DFT-HSE06 predicts that Si on N's site next to Ti on Si's site in beta-Si3N4 (space group P63/m) (in its lowest form at each charge) (remark: the spin is unsure; the supercell may bias an open shell's anisotropy; not checked against measurements) has a slope of the formation energy with tensile biaxial strain in the (001) plane (charge +2, Fermi level at the valence band top) of -167 meV/%, a slope of the formation energy with tensile strain under uniaxial stress along [100] (charge +2, Fermi level at the valence band top, minimum over orientations) of -110 meV/% and a slope of the formation energy with tensile strain under uniaxial stress along [100] (charge +2, Fermi level at the valence band top, maximum over orientations) of 66 meV/%. DFT-r2SCAN predicts that the Ca–Hf complex (Ca_Al–Hf_Al) in alpha-Al2O3 (most favourable atomic arrangement for each defect charge) (remark: the supercell may bias an open shell's anisotropy; not checked against measurements) has a slope of the formation energy with tensile biaxial strain in the (001) plane (charge +1, Fermi level at the valence band top) of -567 meV/%, a slope of the formation energy with tensile strain under uniaxial stress along [100] (charge +1, Fermi level at the valence band top, minimum over orientations) of -225 meV/% and a slope of the formation energy with tensile strain under uniaxial stress along [100] (charge +1, Fermi level at the valence band top, maximum over orientations) of -183 meV/%. DFT-HSE06 gives the F–Y complex (F_O–Y_Ge) in α-quartz GeO2 (most favourable atomic arrangement for each defect charge) (remark: the supercell may bias an open shell's anisotropy; not checked against measurements) a slope of the formation energy with tensile biaxial strain in the (001) plane (charge +1, Fermi level at the valence band top) of -60 meV/%, a slope of the formation energy with tensile strain under uniaxial stress along [100] (charge +1, Fermi level at the valence band top, minimum over orientations) of -61 meV/% and a slope of the formation energy with tensile strain under uniaxial stress along [100] (charge +1, Fermi level at the valence band top, maximum over orientations) of 27 meV/%. DFT-HSE06 gives the Ta–Y complex (Ta_Hf–Y_Zr) in ordered Hf0.5Zr0.5O2 (space group Pc) (alloy with ordered site occupancies, energetically preferred defect structure taken separately for each charge) (remark: the supercell may bias an open shell's anisotropy; not checked against measurements) a slope of the formation energy with tensile biaxial strain in the (001) plane (charge -1, Fermi level at the valence band top) of -74 meV/% and a slope of the formation energy with tensile strain under uniaxial stress along [100] (charge -1, Fermi level at the valence band top) of 14 meV/%. DD-r2SCAN predicts that the N–Sb complex (N_O–Sb_Sn) in tetragonal rutile SnO2 (most favourable atomic arrangement for each defect charge) (remark: the supercell may bias an open shell's anisotropy; not checked against measurements) has a slope of the formation energy with tensile biaxial strain in the (001) plane (charge +1, Fermi level at the valence band top) of 5 meV/% and a slope of the formation energy with tensile strain under uniaxial stress along [100] (charge +1, Fermi level at the valence band top) of 1 meV/%. DFT-r2SCAN predicts that F on O's site next to Si on Hf's site in HfSiO4 (space group I41/amd) (in its lowest form at each charge) (remark: the supercell may bias an open shell's anisotropy; not checked against measurements) has a slope of the formation energy with tensile biaxial strain in the (001) plane (charge 0) of -1 meV/%, a slope of the formation energy with tensile strain under uniaxial stress along [100] (charge 0, minimum over orientations) of -39 meV/% and a slope of the formation energy with tensile strain under uniaxial stress along [100] (charge 0, maximum over orientations) of 38 meV/%.